According to HSE06, the complex formed by substitutional C on the Si site and the H interstitial in α-quartz silica (P3_221) (total magnetic moment 0 μB for q = +1 and 1 μB for q = 0, metastable configuration at q = +1) (remark: it has rearranged away from the named sites; one charge is never the lowest (negative U)) has a transition level above valence band (+1/0) of 4.96 eV and a transition level below conduction band (+1/0) of 2.86 eV. According to PBEsol on HSE06 geometries, Ti on Hf's site next to Zr on Hf's site in HfO2 (Pca21) (charge -1, spin 1/2, about C1 symmetry) (remark: the electron may be partly the host's own) has a net spin on all the Hf atoms of 0.04 electrons, a net spin on all the O atoms of 0.10 electrons, a net spin on all the Ti atoms of 0.84 electrons and a net spin on all the Zr atoms of 0.02 electrons. At the rev-vdW-DF2 level, the reaction Al(N(CH3)2)(dmap)* → Al(dmap)* + N(CH3)2* on Al-terminated NiAl(100) (dmap: 1-dimethylamino-2-propoxide) (remark: this method missed its lab check) shows an activation barrier from the adsorbed reactant of 0.75 eV. At the B3LYP-D4/C-PCM level, the intermediate in the aqueous cleavage of the Si-O bond of Si(C(CH3)3)(CH3)2-OSiH3 (a cluster model of a silylated oxide or low-k film) by F⁻ (3 further explicit waters, etchant at 1 mol/L, associative path; at this point: adduct) shows a Si-O distance (bond to the leaving group) of 1.863 Å, a Si-F distance (new bond) of 1.922 Å and an angle between the new bond and the bond to the leaving group of 169 degrees. According to ωB97X-D3(BJ), the gas-phase reaction TaF3I2 + HI → TaF2I3 + HF has a Ta-F distance (reacting bond in the first reactant) of 1.88 Å, a Ta-F Mayer bond order (reacting bond in the first reactant) of 1.06, a Hirshfeld charge on the Ta in the first reactant of 0.70 e, a H-I distance (reacting bond in the second reactant) of 1.61 Å and a H-I Mayer bond order (reacting bond in the second reactant) of 0.99. At the HSE06 level, substitutional Ir on the Al site in alpha-alumina (R-3c) (charge +1, spin 1/2, about C3 symmetry, nucleus: O with 4 Al at 1.81 to 1.98 Å, 3.82 Å from the atom with the most spin, mean of 3 alike) shows a principal ¹⁷O hyperfine value (smallest in size) of -0.84 MHz, a principal ¹⁷O hyperfine value (middle in size) of -0.87 MHz, a principal ¹⁷O hyperfine value (largest in size) of -2.74 MHz and a core-polarization part of the isotropic ¹⁷O hyperfine coupling of 0.35 MHz. At the r²SCAN level, a Ga atom (bonded to 4 O; 3.91 Å from the defect) at interstitial H (charge -1; as H on metal; nearest metals Zn at 1.6 Å, In at 2.4 Å, Ga at 2.9 Å, In at 3.0 Å and In at 3.0 Å) in amorphous mixed oxide of indium, gallium and zinc in the atomic proportions 4:1:1 (remark: such values missed their lab check; a learned potential made the glass; usually not the lowest form at this charge) shows a quadrupole coupling C_Q of ⁷¹Ga of -16.5 MHz and a field-gradient asymmetry η of 0.34. According to PBEsol, Ru_4 on θ-TaN(0001) terminated by 1 ML NH at the next N sites (lowest-energy structure found, unreacted with the surface) (remark: the same calculation in r2SCAN+rVV10 missed its lab check; the intact adatom is only metastable; rests on an intact structure that is metastable against reacting with the surface; an idealized termination) has a binding energy per atom against isolated adatoms (positive if bound) of 0.88 eV and an energy to detach one atom as an isolated adatom of 1.19 eV. According to TASK, an As-vacancy defect close to the Al2O3-on-InAs(001) interface (InAs termination: In) (2.0 Å from interface 1 toward the InAs bulk, top cation-terminated (001) InAs/Al2O3 boundary, bonds to 4 In) (remark: one site in one model; one charge is only metastable; includes a wider rearrangement of the stack; the defect moves or rebonds away from this site; a charge may be bound only by the small cell; the same calculation in HSE06 missed its lab check) has a transition level above valence band of InAs (0/-1) of 0.77 eV. At the r2SCAN with half a core hole level, an O atom (neighbours In at 2.03 Å (which has 4 O), In at 2.11 Å (5 O), In at 2.13 Å (6 O); 3.08 Å from the defect) at an O vacancy (charge +2; the missing O was bonded to 2 In and 1 Ga; nearest metals Ga at 2.0 Å, In at 2.5 Å, In at 3.0 Å, In at 3.2 Å and Ga at 3.4 Å) in amorphous oxide of In and Ga in the atomic ratio 3:1 (remark: such values missed their lab check; a learned potential made the glass; includes a lasting rearrangement of the glass) shows a shift of the onset of the O K-edge absorption (relative to the same atom without the defect) of -0.78 eV and a shift of the centroid of the O K-edge absorption (relative to the same atom without the defect) of -0.02 eV. According to PBEsol, the band of the antisymmetric N-C stretch of CH3 bonded to N (3 modes per cell) at the reacting site after the step O-H* + Hf(NMe2)4 → O-Hf(NMe2)3* + HNMe2 on β-Si3N4(0001) with OH and NH coverages of 6.0 and 6.0 nm⁻² (cell area 1.5 nm²) (remark: not checked against measurements; the product may have lower forms) has an infrared intensity (per cell, field normal to the surface) of 14 km/mol. At the PBEsol on r2SCAN geometries level, an extra W atom in hydrogenated amorphous carbon (a-C:H) with 36% H (mean over cells' lowest sites) (remark: not checked against measurements; the glass is a bond-switching model; an electronic state is unsure; inside a band) shows a transition level above valence band (+2/+1) of -1.17 eV.